According to rev-vdW-DF2//r2SCAN+rVV10, Cl/InP(110) with 5.4 Cl atoms nm⁻² adsorbed on the originally clean surface (1.47 nm² surface cell) (remark: a rebuilt layer, which a real surface needn't reach; r2SCAN+rVV10 missed its lab check on level shifts) has a shift of the vacuum level from the unmodified surface, relative to the potential deep in the slab of 1.45 eV. At the r2SCAN+rVV10 level, H-adsorbed Ge(100) (θ = 1.6 H/nm², clean starting surface: p(2×2), buckled dimers) (1.28 nm² surface cell) (remark: this method missed its lab check on level shifts) shows a shift of the vacuum level from the unmodified surface, relative to the potential deep in the slab of -0.03 eV. At the RPBE//r2SCAN+rVV10 level, fluorinated TiO<sub>2</sub>(110) (rutile, rearranged, with terminal F and μ-F) + 0.9 adsorbed HF per nm² (1.15 nm² surface cell) (remark: sensitive to the slab's thickness) shows a shift of the vacuum level from the unmodified surface, relative to the potential deep in the slab of -0.05 eV. According to HSE06//r2SCAN+rVV10, AlN(10-10), with one NH2 on each top Al and one H on each top N, after adsorbing 1.1 HF per nm² (0.93 nm² cell) has a shift of the vacuum level from the unmodified surface, relative to the potential deep in the slab of 0.08 eV. According to RPBE//r2SCAN+rVV10, hydroxyl-terminated cubic bixbyite In<sub>2</sub>O<sub>3</sub>(111) carrying 3.4 bridging OH groups per nm², after 2.3 OH groups per nm² were each replaced by one F (1.78 nm² surface cell) has a shift of the vacuum level from the unmodified surface, relative to the potential deep in the slab of 0.98 eV. According to r2SCAN+rVV10, initially clean w-ZnO(10-10) after exchanging 4.5 O per nm² for 2 Br each (1.34 nm² surface cell) (remark: a rebuilt layer, which a real surface needn't reach) has a shift of the vacuum level from the unmodified surface, relative to the potential deep in the slab of 0.65 eV. According to rev-vdW-DF2//r2SCAN+rVV10, a hydroxyl-terminated MgO(111) slab (13.1 bridging OH/nm²) that has adsorbed 1.1 HF/nm² (0.92 nm² surface cell) (remark: a rebuilt layer, which a real surface needn't reach) has a shift of the vacuum level from the unmodified surface, relative to the potential deep in the slab of 0.44 eV. According to RPBE//r2SCAN+rVV10, initially clean amorphous HfO<sub>2</sub> with 10.0 O atoms per nm² each replaced by 2 F (1.20 nm² surface cell) (remark: a rebuilt layer, which a real surface needn't reach; one patch of a glass that a learned potential made; the slab may be too thin) has a shift of the vacuum level from the unmodified surface, relative to the potential deep in the slab of 1.77 eV. At the RPBE//r2SCAN+rVV10 level, a rearranged form of bare β-Ga2O3(010), after replacing 0.7 O per nm² by 2 F each (1.37 nm² cell) (remark: a rebuilt layer, which a real surface needn't reach) shows a shift of the vacuum level from the unmodified surface, relative to the potential deep in the slab of -0.39 eV. At the HSE06//r2SCAN+rVV10 level, restructured a-InGaZnO<sub>4</sub> with OH groups after adsorption of 3.4 HCl molecules per nm² (1.16 nm² surface cell) (remark: a rebuilt layer, which a real surface needn't reach; one patch of a glass that a learned potential made) shows a shift of the vacuum level from the unmodified surface, relative to the potential deep in the slab of 1.29 eV. At the HSE06//r2SCAN+rVV10 level, Si0.5Ge0.5(100)-(2×1), with one H on each dimer atom, after replacing 4.9 H per nm² by F (1.23 nm² cell) (remark: a rebuilt layer, which a real surface needn't reach; one random arrangement of the alloy; r2SCAN+rVV10 missed its lab check on level shifts) shows a shift of the vacuum level from the unmodified surface, relative to the potential deep in the slab of 0.89 eV. According to rev-vdW-DF2//r2SCAN+rVV10, hydroxylated monoclinic ZrO<sub>2</sub>(-111) with 4.5×10¹⁴ bridging OH/cm², after adsorbing 4.5×10¹⁴ HCl/cm² (1.33 nm² surface cell) (remark: a rebuilt layer, which a real surface needn't reach) has a shift of the vacuum level from the unmodified surface, relative to the potential deep in the slab of 1.49 eV. At the RPBE//r2SCAN+rVV10 level, an initially adsorbate-free β-Si<sub>3</sub>N<sub>4</sub>(0001) surface in a rearranged configuration, with N atoms replaced at an areal density of 2.0 nm⁻², each by 3 Cl (1.50 nm² surface cell) (remark: a rebuilt layer, which a real surface needn't reach) shows a shift of the vacuum level from the unmodified surface, relative to the potential deep in the slab of 0.38 eV. According to rev-vdW-DF2//r2SCAN+rVV10, the silicon (111) surface, fully hydrogen-terminated with one H per top Si atom, after adsorbing 1.7 HF per nm² (1.15 nm² surface cell) (remark: a rebuilt layer, which a real surface needn't reach; r2SCAN+rVV10 missed its lab check on level shifts) has a shift of the vacuum level from the unmodified surface, relative to the potential deep in the slab of 0.25 eV. At the HSE06//r2SCAN+rVV10 level, initially bare α-quartz SiO2(0001), closed by siloxane bridges, after replacing 0.7 O per nm² by 2 F each (1.44 nm² cell) shows a shift of the vacuum level from the unmodified surface, relative to the potential deep in the slab of 0.06 eV. According to rev-vdW-DF2//r2SCAN+rVV10, the surface obtained from clean α-MoO<sub>3</sub>(010) by exchanging 1.5 O/nm² for 2 F apiece (1.29 nm² surface cell) (remark: the slab may be too thin) has a shift of the vacuum level from the unmodified surface, relative to the potential deep in the slab of -0.08 eV. At the RPBE//r2SCAN+rVV10 level, the clean C(100)-(2×1) surface of diamond, with symmetric dimers, after uptake of 19.8 F atoms/nm² (1.01 nm² surface cell) (remark: a rebuilt layer, which a real surface needn't reach; r2SCAN+rVV10 missed its lab check on level shifts; r2SCAN+rVV10's magnetism here may be an artefact; this coverage is unstable against its neighbours, or a lower structure was missed) shows a shift of the vacuum level from the unmodified surface, relative to the potential deep in the slab of 1.33 eV. At the r2SCAN+rVV10 level, restructured a-Ta<sub>2</sub>O<sub>5</sub> with OH groups after adsorption of 4.7 HF molecules per nm² (1.27 nm² surface cell) (remark: a rebuilt layer, which a real surface needn't reach; one patch of a glass that a learned potential made) shows a shift of the vacuum level from the unmodified surface, relative to the potential deep in the slab of 0.91 eV. According to RPBE//r2SCAN+rVV10, the fluorinated (110) face of rutile-phase SnO<sub>2</sub> carrying 4.7 terminal and 4.7 bridging fluorine atoms per square nanometer, after exchange of 1.6 oxygen atoms per square nanometer for 2 F apiece (1.29 nm² surface cell) (remark: a rebuilt layer, which a real surface needn't reach; sensitive to the slab's thickness) has a shift of the vacuum level from the unmodified surface, relative to the potential deep in the slab of -0.38 eV. At the HSE06//r2SCAN+rVV10 level, 1L-MoS<sub>2</sub> after adsorption of 1.4 H/nm² (1.40 nm² surface cell) shows a shift of the vacuum level from the unmodified surface, relative to the potential deep in the slab of -0.34 eV. At the HSE06//r2SCAN+rVV10 level, F-modified alpha-Al<sub>2</sub>O<sub>3</sub>(0001) carrying 15.3 bridging F per nm², after each of 1.5 O per nm² was replaced by 2 F (1.37 nm² surface cell) (remark: a rebuilt layer, which a real surface needn't reach) shows a shift of the vacuum level from the unmodified surface, relative to the potential deep in the slab of 0.96 eV. At the r2SCAN+rVV10 level, 4H-SiC(0001), with one H on each top Si atom, after adsorbing 2.0 H per nm² (0.98 nm² surface cell) (remark: a rebuilt layer, which a real surface needn't reach; on the hexagonally stacked one of this polytype's two terraces; this method missed its lab check on level shifts) shows a shift of the vacuum level from the unmodified surface, relative to the potential deep in the slab of -0.07 eV. According to HSE06//r2SCAN+rVV10, reconstructed hydroxylated hexagonal La<sub>2</sub>O<sub>3</sub>(0001) with OH groups after adsorption of 6.7 HCl/nm² (1.20 nm² surface cell) (remark: a rebuilt layer, which a real surface needn't reach) has a shift of the vacuum level from the unmodified surface, relative to the potential deep in the slab of 1.64 eV. At the r2SCAN+rVV10 level, hydroxylated bixbyite Y2O3(111), with 3.1 bridging OH per nm², after replacing 1.0 OH per nm² by Cl (1.94 nm² cell) shows a shift of the vacuum level from the unmodified surface, relative to the potential deep in the slab of 0.68 eV. At the RPBE//r2SCAN+rVV10 level, Cl/GaAs(110) with 4.4 Cl atoms nm⁻² adsorbed on the originally clean surface (1.35 nm² surface cell) (remark: a rebuilt layer, which a real surface needn't reach; r2SCAN+rVV10 missed its lab check on level shifts) shows a shift of the vacuum level from the unmodified surface, relative to the potential deep in the slab of 0.86 eV.